Within r2SCAN on r2SCAN+rVV10 geometries, an N atom (in C8H26N4Zr; bonded to 2 C and Zr; one of 2 alike) of reacted Zr(NMe2)4 (turned into C8H26N4Zr (with H2 from the slab, on O)) on SiO₂(101) (α-cristobalite, single SiOH: 4.9 nm⁻²) (at a coverage of 0.61/nm²) (remark: other products may be lower) is found to have a ground-state Bader charge of N of -1.29 e, an atoms-in-molecules (AIM) charge on N with the core vacancy present and its charge counted of -1.20 e, a number of electrons gained by the adsorbate on core-hole formation from Bader analysis, which overestimates the charge transfer of 0.13 and an initial-state N 1s CLS range over like atoms (max − min) of 0.30 eV.
A Cᵢ center in beta-Si₃N₄ (charge state +4) was studied in DFT-r2SCAN, where its mean Bader charge on 4 N atoms at 3.0 Å from the defect centre equals -2.29 e.
An N atom (bonded to 2 C and Ti, and to Ga of the surface) of intact adsorbed Ti(NMe2)4 on OH-terminated amorphous InGaZnO₄ (6.9 OH nm⁻²) (at a coverage of 0.86/nm²) was studied in r2SCAN on r2SCAN+rVV10 geometries (remark: one small patch, and a learned potential made the glass; the surface is metastable, as it has a lower form), where its ground-state Bader charge of N equals -1.25 e, its atoms-in-molecules (AIM) charge on N with the core vacancy present and its charge counted equals -1.20 e and its number of electrons gained by the adsorbate on core-hole formation from Bader analysis, which overestimates the charge transfer equals 0.23.
Within r2SCAN on r2SCAN+rVV10 geometries, an N atom (bonded to 2 C and Si) of intact adsorbed SiH(NMe2)3 on clean α-Al₂O₃(0001) slab (at a coverage of 0.73/nm²) is found to have a ground-state Bader charge of N of -1.59 e, an atoms-in-molecules (AIM) charge on N with the core vacancy present and its charge counted of -1.34 e and a number of electrons gained by the adsorbate on core-hole formation from Bader analysis, which overestimates the charge transfer of 0.10.